crystal & space group & system & method & remark & result \\
\hline
hexagonal La$_{5}$ZnPb$_{3}$ & P6$_{3}$/mcm & - & HSE06 & - & bulk modulus K 50 GPa \\
orthorhombic Sr$_{2}$PdO$_{4}$ (010) surface & Pbam & 14.6 Å film & HISS+SOC & doubtful: it includes the strain energy of another functional's geometry & specific surface energy 1.65 J/m2 \\
L10 VIr & - & Ni$_{V}$ center, 1 in 16 & PBEsol+DMFT & - & maximum PM-phase persistent d-shell moment 0.695 μB; largest instantaneous d-electron local moment 1.914 μB \\
Mg2Si & Fm-3m & W substituting for Mg, 1 in 32 & r²SCAN & - & substitutional energy 3.18 eV \\
tetragonal YNi$_{2}$Al$_{2}$ (100) surface & I4/mmm & 6.0 Å film & r²SCAN & - & work function 3.93 eV \\
orthorhombic Ba$_{2}$CaF$_{6}$ & Immm & Sr$_{Ba}$ center, 1 in 8 & r²SCAN & - & substitutional energy -0.18 eV \\
Ti2PtAl3 & P63/mmc & neutral Ti-on-Al antisite, 36-atom cell & BEEF-vdW & doubtful & net spin magnetic moment per cell 6.089 μB \\
orthorhombic NbW$_{3}$S$_{6}$Se$_{2}$ & Imm2 & Sb$_{Se}$ center, 1 in 4 & r²SCAN+D3(BJ) & - & substitutional energy 2.30 eV \\